Simulation summary

According to r²SCAN+rVV10, the (100) surface of BaCuN (Cmcm) has a surface energy of 0.7 J/m².
At the r2SCAN level, Cd4OF6 (P4_2/nmc, #137) shows an energy of formation of -2.3 eV per atom.